amorphous In-Ga-Zn oxide (In:Ga:Zn = 1:1:4), O atom (bonded to 1 Ga and 3 Zn; 2.94 Å from the defect) at an O vacancy holding two H (charge 0; as two H on metals; the missing O was bonded to 1 Ga and 2 Zn; nearest metals Zn at 1.8 Å, Zn at 1.9 Å, Ga at 2.4 Å, Zn at 3.3 Å and Ga at 3.3 Å) by r2SCAN (remark: such values missed their lab check; a learned potential made the glass; the sign means little, as η is near 1) => ¹⁷O quadrupolar coupling constant C_Q -2.36 MHz, η_Q 0.97
low-density amorphous InGaZnO₄ (5.24 g/cm³), O atom (bonded to 2 Ga and 1 Zn at 1.84 to 2.02 Å), undefected host, quenched structure no. 7 by HSE06 on r²SCAN geometries (remark: such values missed their lab check; a learned potential made the glass) => ¹⁷O quadrupolar coupling constant C_Q 5.51 MHz
the gas-phase reaction In(vinyl)3 → InH(vinyl)2 + C2H2 by transition-state theory on CCSD(T)//PBE0-D3(BJ) (remark: not checked against measurements) => lg(k∞/s⁻¹) at T = 200 °C -10.7, lg(k∞/s⁻¹) at T = 300 °C -6.2, lg(k∞/s⁻¹) at T = 400 °C -3.1
Lu-doped polar orthorhombic Hf₀.₅Zr₀.₅O₂ (Pca2₁) with Lu on 6.25% of cation sites and charge-compensating vacancies on 1.56% of O sites, zero stress, one Hf₁₅Zr₁₅Lu₂O₆₃ SQS supercell, coherent switching path through the t-phase by HSE06 on r²SCAN+rVV10 geometries => computed VBM–CBM gap (at the transition state) 5.37 eV
In-Ga-O in the amorphous phase (In:Ga at. ratio 1:5), O atom (bonded to 3 Ga; 2.56 Å from the defect) at an O vacancy holding two H (charge 0; as two H on metals; the missing O was bonded to 1 In and 3 Ga; nearest metals Ga at 2.1 Å, Ga at 2.1 Å, In at 2.3 Å, Ga at 2.8 Å and In at 3.5 Å) by HSE06 on r²SCAN geometries (remark: such values missed their lab check; a learned potential made the glass) => ¹⁷O quadrupolar coupling constant C_Q 6.38 MHz
β-Si₃N₄(0001) (NH₂: 6.0 nm⁻², NH: 6.0 nm⁻²), band of the bend of NH bonded to two Si (the higher in wavenumber of 2 such; 2 modes per cell) at the reacting site before the step N-H* + MoF6 → N-MoF5* + HF, 1.5 nm² supercell by PBEsol (remark: not checked against measurements; rough, from few k-points) => sum of the two in-plane components of the infrared intensity per cell 430 km/mol
gas-phase reaction Ir(EtCp)(chd) → Ir(EtCp) + chd, chd: 1,3-cyclohexadiene by a collision-limit estimate on r²SCAN-D4//PBE0-D3(BJ) with Lindemann falloff (remark: not checked against measurements; the products need a change of spin) => upper-limit log10 k (k in s⁻¹) at 300 °C with 100 Pa of N₂ as bath gas -19.3
fcc Rh symmetric tilt Σ5 (310)/[001] GB with B solute, most stable site, solute coverage of 1 atom per 0.91 nm² by r2SCAN => minimum B-Rh distance from the solute 2.06 Å, Q_Bader(B solute) 0.22 e, Voronoi cell volume of the B solute 9.9 Å³
a-SiO₂ with a surface OH coverage of 4.1 per nm², reaction O-[C3H9Si]* + Hf(OiPr)4 → O-Hf(OiPr)3* + [C3H9Si]OiPr (Hf(OiPr)4 = tetraisopropoxohafnium) at a full inhibitor layer of (dimethylamino)trimethylsilane (bound by SiMe3(NMe2) + H* → SiC3H9* + C2H7N; 2.8 per nm²), 1.45 nm² surface unit cell by HSE06-D3(BJ)//r²SCAN+rVV10 (remark: not checked against measurements; one patch of a glass that a learned potential made; the separated products may be too high; the slab has a lower form) => ΔE_r for non-interacting reactants going to non-interacting products -0.21 eV
As on S's site in free-standing monolayer 1T-ZrS2 by rev-vdW-DF2 (remark: one charge is never the lowest in HSE06 (negative U); such values missed their lab check) => (+1/0) charge transition level above the VBM 0.47 eV, (+1/0) charge transition level below the CBM 0.66 eV, Fermi-level position of the +1/0 charge-state transition, with the vacuum level as zero -6.12 eV, (0/-1) charge transition level above the VBM 0.41 eV, (0/-1) charge transition level below the CBM 0.72 eV, Fermi-level position of the 0/-1 charge-state transition, with the vacuum level as zero -6.18 eV
the reaction SiCl* → Cl* + Si* on Ni/Si-terminated NiSi(111) by r²SCAN+rVV10//rev-vdW-DF2 (remark: the same calculation in rev-vdW-DF2 missed its lab check) => intrinsic activation energy of the surface step, from the adsorbed reactant 0.63 eV
ferroelectric LiTaO₃ (space group R3c), point defect Moᵢ, each chemical potential set to the energy per atom of the pure element by HSE06 (remark: a lower state may be missing; the guest may have taken a host atom's site; a hybrid suits this metal reservoir poorly; not checked against measurements) => defect formation energy with E_F halfway between the VBM and CBM -1.10 eV, thermodynamically stable charge state at E_F = E_VBM + E_g/2 4 e, E_f(q = +5, E_F = E_VBM) -14.72 eV, E_f(q = +4, E_F = E_VBM) -12.07 eV, E_f(q = +3, E_F = E_VBM) -9.02 eV, E_f(q = +2, E_F = E_VBM) -4.81 eV
monoclinic ZrO₂ (space group P2₁/c), Oᵢ–Oᵢ pair, charge +1, spin 1/2, about C1 symmetry, nucleus: Zr with 8 O at 2.10 to 2.28 Å, 2.22 Å from the atom with the most spin by r²SCAN on HSE06 geometries (remark: the isotropic part is numerically unsure by about 3 MHz; the isotropic part lacks core polarization; in a test radical the isotropic part was over 25% off the all-electron value) => isotropic ⁹¹Zr HFCC 7.55 MHz
single Zr atom on freestanding pristine monolayer 1H-MoTe₂, at its adsorption site by r²SCAN+rVV10 => Zr Bader charge 0.97 e, m_Hirshfeld(Zr) 1.98 μB, total spin moment M_tot 4 μB, minimum Zr–Te distance 2.77 Å, minimum Zr–Mo distance 3.47 Å
rutile-type TiO₂ with 1 substitutional Ca on the Ti sublattice and 2 interstitial H per 16-formula-unit cell, stress-free P1 cell, most stable atomic arrangement found, axes from the ideal rutile unit cell (a ≤ b) by PBEsol on r²SCAN+rVV10 geometries (remark: not checked against measurements; the rutile cell can't hold a distortion that may lower it) => mean Born effective charge Z*_aa of Ti 5.84 e, mean Born charge of titanium in the b direction 5.91 e, average Born effective charge of Ti along the c axis 7.09 e, mean Born effective charge Z*_aa of Ca 2.71 e, mean Born charge of calcium in the b direction 2.81 e, average Born effective charge of Ca along the c axis 2.87 e
amorphous indium gallium zinc oxide with an atomic ratio of In:Ga:Zn = 4:1:1, O atom (bonded to 4 In; 3.56 Å from the defect) at an O vacancy holding one H (charge -1; as H on metal; the missing O was bonded to 3 In and 1 Zn; nearest metals Zn at 1.6 Å, In at 2.1 Å, In at 2.2 Å, In at 3.6 Å and In at 3.7 Å) by LAK on r²SCAN geometries (remark: such values missed their lab check; a learned potential made the glass; it may ionize in a larger cell; metals trap two of the electrons, and in HSE06 such forms are almost never as stable as charge +1; includes a lasting rearrangement of the glass; the sign means little, as η is near 1) => ¹⁷O quadrupolar coupling constant C_Q -1.74 MHz
SiH₄_ads + Cl_ads → SiH₃_ads + HCl_ads over IrSi(011) with Si termination (cell axes b < a < c) by harmonic transition-state theory on rev-vdW-DF2 (remark: this method missed its lab check on barriers) => log10 of the forward reaction rate per site in s⁻¹ at unit coverages and 200 °C -0.9, log10 of the forward reaction rate per site in s⁻¹ at unit coverages and 300 °C 1.3, log10 of the forward reaction rate per site in s⁻¹ at unit coverages and 400 °C 2.9, lg(k_rev/s⁻¹) at 300 °C, site-normalised, unit coverages 0.9
atomic Ta on single-layer graphene (isolated adatom) by rev-vdW-DF2 (remark: the same calculation in r2SCAN+rVV10 missed its lab check on barriers) => minimum activation energy for surface diffusion by hopping 0.647 eV
cubic Ru (space group Fm-3m), Al_Ru at the (111) intrinsic stacking fault by r²SCAN (VASP) (remark: this method missed its lab check; the reference site may not be converged) => Δγ per 1% of sites (dilute random solution estimate) 13.4 mJ/m²
silicon–vanadium neutral-atom pair in isolation, zero of energy at infinitely separated atoms, lowest electronic state obtained by scalar-relativistic PBE0 (remark: not checked against measurements) => interaction potential at an internuclear distance of 0.15 Å 11080.1 eV, interaction potential at an internuclear distance of 0.2 Å 6335.8 eV, interaction potential at an internuclear distance of 0.25 Å 4022.5 eV, interaction potential at an internuclear distance of 0.3 Å 2736.7 eV, interaction potential at an internuclear distance of 0.35 Å 1862.2 eV, interaction potential at an internuclear distance of 0.4 Å 1301.3 eV
perovskite-phase SrHfO₃ with 1 yttrium and 1 tantalum co-substituted for hafnium in every 8 formula units, lowest arrangement found, stress-free, space group P-1, pseudocubic axes a ≤ b ≤ c, single domain at 0 K and fixed strain by r²SCAN+rVV10 with PBEsol's Born charges and ε∞ (remark: not checked against measurements) => relative permittivity ε_r in the a direction from the D–E chord between ±1 MV/cm 36.3, field-induced polarization along a at 1 MV/cm 3.13 μC cm⁻², volumetric energy density on charging to 1 MV cm⁻¹ along a 1.56 J/cm³
the gas-phase dissociative electron attachment e⁻ + SiH2BrI → SiH2I⁻ + Br by PBE0-D3(BJ)//ωB97X-D3(BJ) (remark: not checked against measurements) => thermochemical onset at 0 K 1.72 eV
F⁻-mediated splitting of GeCl₂(OH)-OGeH₃ (GeO₂ model cluster) at its Ge–O bond under aqueous conditions, microsolvated by 3 extra waters, 1 mol/L etchant, associative route by ωB97M-V/SMD//B3LYP-D4 (remark: this method missed its lab check) => Gibbs energy ΔG at 25 °C of the third intermediate (an adduct) referenced to infinitely separated reactants -0.1 kJ mol⁻¹, ΔG(TS4) vs. separated reactants (Ge–O cleavage, 25 °C) 14.0 kJ mol⁻¹, Gibbs energy ΔG of the post-reactive complex relative to the reactants at infinite separation (25 °C) -3.7 kJ mol⁻¹
W in place of one Al atom in the top plane of the Al/Co-terminated CoAl(110) surface by r²SCAN+rVV10 on rescaled rev-vdW-DF2 geometries (remark: the same calculation in rev-vdW-DF2 missed its lab check on pure metals; the slab may have a lower magnetic state) => E_f(W_Al) with respect to solid W and Al 1.74 eV, seg. energy (ref. like site at depth 4.1 Å, negative favors this site) -0.12 eV
exchange reaction TiCl₄(g) + SiH₂I₂(g) → TiCl₃I(g) + SiH₂ClI(g) by transition-state theory with Eckart tunneling on ωB97M-V//ωB97X-D3(BJ) (remark: not checked against measurements) => log10 of the bimolecular rate constant in cm³/(molecule·s) at 100 °C (high-pressure limit) -29.8, log10 of the bimolecular rate constant in cm³/(molecule·s) at 200 °C (high-pressure limit) -26.7, log10 of the bimolecular rate constant in cm³/(molecule·s) at 300 °C (high-pressure limit) -24.6, log10 of the bimolecular rate constant in cm³/(molecule·s) at 400 °C (high-pressure limit) -23.1
gas-phase dissociative electron attachment e⁻ + TeMe(SMe) → Te(SMe)⁻ + CH3 by r²SCAN-D4//ωB97X-D3(BJ) (remark: not checked against measurements) => thermochemical onset at 0 K 0.08 eV
gas-phase dissociative ionization e⁻ + Et2S2 → CH3CHSSCH2CH3 + H⁺ + 2 e⁻, parent molecule: diethyl disulfide by CCSD(T)//ωB97X-D3(BJ) (remark: not checked against measurements) => thermochemical onset at 0 K 17.60 eV
(31-42) twin boundary in hexagonal close-packed zirconium by r2SCAN (remark: may depend on the cell's size) => nearest-neighbor Zr-Zr distance (shortest) 2.80 Å
rubidium–bismuth neutral-atom pair in isolation, lowest electronic state found, classical scattering, repulsive part of the potential, Rb projectile on a stationary Bi target, lab-frame energy by scalar-relativistic r²SCAN (remark: not checked against measurements) => S_n(E = 141 eV) 342 eV Å², S_n(E = 423 eV) 637 eV Å², S_n(E = 1409 eV) 1190 eV Å², S_n(E = 4227 eV) 1940 eV Å²
the reaction Si2H6* → SiH3SiH2* + H* on Mo(110) precovered with 10.7 F per nm², 1.12 nm² cell by r²SCAN+rVV10//rev-vdW-DF2 (remark: not checked against measurements; the layer rearranges into a higher form than its reference, and a lower one may exist; an adsorbed state may be short-lived; it may split as it lands; the layer has a lower arrangement that the search missed) => ΔE_r (each adsorbed species calculated separately) -2.10 eV
O at the Rh(111)/β-Si₃N₄(0001) coincidence interface, A = 1.56 nm² per solute, coincidence lattice of 25:3 surface meshes, azimuthal rotation 30°, Si₃N₄ strained by 2% and 2% by PBEsol (remark: the same calculation in r2SCAN missed its lab check; an idealized interface, with no sites tried inside the Si3N4) => Δ(2γ_int) per solute atom in the Rice-Wang model, solute on the Rh fracture surface (negative = embrittling) -1.02 eV
gaseous Mo(CO)2, name: dicarbonylmolybdenum by B2GP-PLYP-D3(BJ)//ωB97X-D3(BJ) (remark: not checked against measurements; a ground state's spin is unsure) => electron affinity (vertical) 1.16 eV, electron affinity E(optimized neutral) − E(optimized anion) 1.35 eV